We ran r²SCAN+rVV10 on the hafnium molybdenum cobalt silicide HfMoCo$_2$Si$_2$ (Pmn2$_1$) and found that its shear elastic modulus is 134 GPa and its Young's modulus E is 336 GPa. We ran DFT (r2SCAN) on delafossite CuRhO$_2$ (R$\bar{3}$m) and found that its net magnetic moment μ is 0.00 Bohr magnetons per atom. When the titanium niobium boride Ti$_3$NbB$_4$ (Amm2) is calculated with DFT (r2SCAN), the volume is 10.8 A^3/atom. We ran DFT (r2SCAN) on the ordered HfGe$_{0.5}$Si$_{1.5}$(113) surface (Amm2) and found that its surface energy σ is 1.52 J m⁻². We ran DFT (r2SCAN) on the nickel cadmium zinc silicide Ni$_8$CdZn$_2$Si$_{13}$ (F$\bar{4}$3m) and found that its volume is 13.4 A^3/atom. When LaScW3O12 (P-1) (no spin) is calculated with DFT (r2SCAN), the volume is 13.8 A^3/atom. We ran DFT (r2SCAN) on the cadmium aluminum tin arsenide CdAl$_3$SnAs$_5$ (P1) and found that its volume is 24.8 A^3/atom. We ran HSEsol on Ag$_2$MgSiSe$_4$ (I$\bar{4}$2m) and found that its volume is 24.5 A^3/atom. We ran r²SCAN+U on MnGe$_2$O$_6$ (P4$_2$/mnm) and found that its ΔH$_f$ is -1.89 eV per atom. When the Pa$_2$O$_3$(OH)$_4$·5H$_2$O(001) surface (C2) is calculated with HSE06, as a correction to r²SCAN+rVV10 (remark: from the mean of two faces 0.6 eV apart), the ionization potential from the HSE06 hybrid functional is 7.57 eV and the E$_{vac}$ − E$_C$ (HSE06) is 2.29 eV. When the (10$\bar{1}$1) facet of Sc-Zr-Re-Os compound Sc$_2$ZrRe$_3$Os$_2$ (R$\bar{3}$m) is calculated with DFT (r2SCAN), the workfunction is 3.80 eV. When the (201) facet of Nb-Co-Ga compound Nb$_4$CoGa (P4/mcc) (non-spin-polarized) is calculated with DFT (r2SCAN), the workfunction is 4.01 eV.